Simulation summary

tetragonal intermetallic YMn₂Ga₄ in I4/mmm, tetragonal, (101) surface, 8.0 Å thick film / DFT-PBEsol / net magnetic moment μ 0.72 μB per atom
trigonal KAgReCl₆ (potassium silver rhenium chloride) in P312, trigonal / DFT-r2SCAN / net magnetic moment μ 0.33 μB per atom
trigonal intermetallic MnRh₃Ga₂ in P-3m1, trigonal, (11-20) surface, 8.5 Å thick film / DFT-PBEsol / net magnetic moment μ 0.70 μB per atom
trirutile Ta₂VO₆ / DFT-PBEsol (remark: not the ground state) / net magnetic moment μ 0.32 μB per atom
monoclinic NiWO₄ (nickel(II) tungstate) in P2₁/c, monoclinic, (010) surface, 9.3 Å thick film / DFT-r2SCAN / net magnetic moment μ 0.33 μB per atom
hexagonal ScMnGe (scandium manganese germanide) in P-62m, hexagonal, (10-10) surface, 22.6 Å thick film / DFT-PBEsol / net magnetic moment μ 0.75 μB per atom
triclinic CuCo₂As₂O₈ in P-1, triclinic, (001) surface, 12.4 Å thick film / r²SCAN+rVV10 / net magnetic moment μ 0.54 μB per atom
Sr3MnNi2O9 in P-3m1 / DFT-r2SCAN / net magnetic moment μ 0.38 μB per atom